We ran PBE0 on xenotime TbPO<sub>4</sub> (remark: of the electrons alone, at long wavelengths) and found that its refraction index is 1.74 and its refractive index anisotropy (Δn) is 0.0990. Measurements on TbPO4 (I41/amd) find a refractive index of 1.677 (at 589 nm, in the basal plane). When SrGa<sub>2</sub>S<sub>4</sub> (space group Fddd) is calculated with HSEsol (remark: of the electrons alone, at long wavelengths), the refraction index is 2.20 and the refractive index anisotropy (Δn) is 0.209. We ran revPBE on ZnTa2O6 (space group P42/mnm) (remark: of the electrons alone, at long wavelengths) and found that its refraction index is 2.35 and its refractive index anisotropy (Δn) is 0.0772. When CoBr<sub>2</sub> (space group P-3m1) (at the r2SCAN+U+rVV10 geometry) is calculated with HSE06 hybrid DFT (remark: on the structure from r²SCAN+U+rVV10, of the electrons alone, at long wavelengths), the refraction index is 2.01 and the refractive index anisotropy (Δn) is 0.208. We ran DFT (PBEsol) on NiO (space group Fm-3m) (on the r2SCAN+U structure) (remark: on the structure from r²SCAN+U, of the electrons alone, at long wavelengths) and found that its refraction index is 4.60 and its refractive index anisotropy (Δn) is 0.000. Experiment gives it a refractive index of 2.35 (at 800 nm) and a size of the birefringence of 0.003 (at 590 nm, thin layer, single antiferromagnetic domain below Néel temperature, optic axis [111], approximate). We ran r2SCAN meta-GGA on Sr2Nb2O7 (space group Cmc21) (remark: of the electrons alone, at long wavelengths) and found that its refraction index is 2.09 and its refractive index anisotropy (Δn) is 0.129. In experiments on it, the refractive index is 2.06 (at 589 nm, least principal value). We ran r²SCAN with independent particles and G0W0's gap, at long wavelengths on fluorite-type SrF<sub>2</sub> (single point on the r2SCAN geometry) and found that its refraction index is 1.42 and its refractive index anisotropy (Δn) is 0.000. Experimentally, it has a refractive index of 1.442 (C1, at 589 nm). When rock-salt PbSe (space group Fm-3m) is calculated with r²SCAN0 (remark: of the electrons alone, at long wavelengths), the refraction index is 3.80 and the refractive index anisotropy (Δn) is 0.000. As measured, it has a refractive index of 4.59 (298 K, wavelengths above 3 um).